Calculated properties

[LDA] magnesium zinc oxide (MgZnO2) (P3m1, #156), ε_biax = -3% in the (0001) plane: a-axis length = 3.133 Å, lattice constant c = 20.96 Å, mass per unit volume = 4.536 g cm⁻³, average nearest-neighbor distance = 1.931 Å, smallest first-neighbour distance of oxygen = 1.918 Å, longest O bond length in the first coordination shell = 1.949 Å
[PBEsol] Ge2HfNbO6 (I4mm, #107), under 6 GPa pressure: a-axis length = 5.580 Å, lattice constant c = 8.129 Å, mass per unit volume = 6.727 g cm⁻³, average nearest-neighbor distance = 1.999 Å, ⟨d⟩ from the Nb site to its 5 NNs = 1.964 Å
[PBEsol] orthorhombic perovskite SrHfO3 (Pnma, #62), ε_biax = +2.4% in the (001) plane: a-axis length = 5.918 Å, lattice constant b = 8.322 Å, lattice constant c = 5.630 Å, mass per unit volume = 7.524 g cm⁻³, average nearest-neighbor distance = 2.178 Å, smallest first-neighbour distance of oxygen = 2.082 Å; vs expt.: SrHfO3 (perovskite, Pnma): a = 4.069 Å (pseudocubic cell, on the paper's own axes); unstrained SrHfO3 (orthorhombic perovskite, Pnma): density 7.6 g/cm³
[PBE] Sn2Si3C5 (Cm, #8), -2.4% uniaxial deformation along [010]: a-axis length = 10.89 Å, lattice constant b = 3.206 Å, lattice constant c = 8.121 Å, mass per unit volume = 5.100 g cm⁻³, average nearest-neighbor distance = 1.947 Å, smallest first-neighbour distance of carbon = 1.874 Å
[PBE] Y3C2I (P-3m1, #164): a-axis length = 3.735 Å, lattice constant c = 10.44 Å, mass per unit volume = 5.499 g cm⁻³, average nearest-neighbor distance = 2.614 Å
[PBEsol] CuAu-ordered Ga2PAs (P-4m2), -3% biaxial strain in the (001) plane: a-axis length = 3.805 Å, lattice constant c = 5.691 Å, mass per unit volume = 4.945 g cm⁻³, average nearest-neighbor distance = 2.361 Å, smallest first-neighbour distance of arsenic = 2.407 Å, longest As bond length in the first coordination shell = 2.407 Å
[PBE] tungsten sulfide (WS2), isolated sheet, +1.5% uniaxial strain along the shortest lattice vector: a-axis length = 3.248 Å, lattice constant b = 5.711 Å, average nearest-neighbor distance = 2.433 Å, thickness excluding van der Waals radii = 3.474 Å, smallest first-neighbour distance of tungsten = 2.409 Å, longest W bond length in the first coordination shell = 2.790 Å
[PBEsol] cesium rhodium copper carbide (Cs4RhCuC4) (P-3m1, #164), ε_biax = +1.5% in the (11-20) plane: a-axis length = 5.683 Å, lattice constant c = 10.28 Å, mass per unit volume = 4.365 g cm⁻³, average nearest-neighbor distance = 2.217 Å, smallest first-neighbour distance of carbon = 1.287 Å, longest C bond length in the first coordination shell = 1.287 Å
[rev-vdW-DF2] tungsten chromium oxide (WCr3O12) (Pm, #6), ε_biax = +3.6% in the (001) plane: a-axis length = 4.189 Å, lattice constant b = 3.649 Å, lattice constant c = 12.87 Å, mass per unit volume = 4.489 g cm⁻³, average nearest-neighbor distance = 1.697 Å, smallest first-neighbour distance of chromium = 1.576 Å
[PBE] hafnium titanium oxide (HfTiO4) (P21, #4), +0.5% uniaxial deformation along [100]: a-axis length = 5.031 Å, lattice constant b = 5.053 Å, lattice constant c = 5.188 Å, mass per unit volume = 7.419 g cm⁻³, average nearest-neighbor distance = 1.993 Å, smallest first-neighbour distance of titanium = 1.872 Å; vs expt.: unstrained HfTiO4 (Pbcn): density 7.21 g/cm³
[rev-vdW-DF2] GeZnSSe (P-6m2, #187), under 3 GPa pressure: a-axis length = 3.753 Å, lattice constant c = 15.79 Å, mass per unit volume = 4.293 g cm⁻³, average nearest-neighbor distance = 2.394 Å, smallest first-neighbour distance of zinc = 2.209 Å, longest Zn bond length in the first coordination shell = 2.209 Å
[PBEsol] W2Mo intermetallic (P-3m1, #164), ε_biax = +1.5% in the (0001) plane: a-axis length = 4.517 Å, lattice constant c = 2.692 Å, mass per unit volume = 16.18 g cm⁻³, average nearest-neighbor distance = 2.692 Å, smallest first-neighbour distance of molybdenum = 2.692 Å, longest Mo bond length in the first coordination shell = 2.756 Å
[r2SCAN] Al2NP (R3m, #160), 50% unlike-species pairs, Pm ordering: a-axis length = 3.519 Å, lattice constant c = 17.00 Å, mass per unit volume = 2.734 g cm⁻³, average nearest-neighbor distance = 2.027 Å
[PBE+U] Cs6Gd4Hg12Tl (Immm): a-axis length = 11.84 Å, lattice constant b = 11.86 Å, lattice constant c = 11.87 Å
[PBE] IrCo2 intermetallic (P3m1, #156), -0.5% uniaxial deformation along [1-100]: a-axis length = 2.635 Å, lattice constant c = 12.30 Å, mass per unit volume = 13.88 g cm⁻³, average nearest-neighbor distance = 2.527 Å, smallest first-neighbour distance of cobalt = 2.459 Å, longest Co bond length in the first coordination shell = 2.648 Å
[PBEsol] wurtzite SiGe, ε_biax = +2% in the (0001) plane: a-axis length = 3.977 Å, lattice constant c = 6.402 Å, mass per unit volume = 3.814 g cm⁻³, average nearest-neighbor distance = 2.416 Å, smallest first-neighbour distance of germanium = 2.416 Å, longest Ge bond length in the first coordination shell = 2.427 Å